First-principles data

HSE06 hybrid DFT run on 2H-aluminium nitride, Mg_Al-Zn_Al associate, charge 0, spin 1, about Cs symmetry, nucleus: N with 3 Al at 1.92 to 1.93 Å and 1 Zn at 2.13 Å, 3.36 Å from the atom with the most spin finished: smallest-magnitude principal value of the ¹⁴N hyperfine tensor = -6.02 MHz, intermediate-magnitude principal value of the ¹⁴N hyperfine tensor = -6.53 MHz, largest-magnitude principal component of the nitrogen-14 hyperfine interaction = 35.2 MHz, part of the ¹⁴N hyperfine constant a_iso due to core-electron spin polarization = -14.1 MHz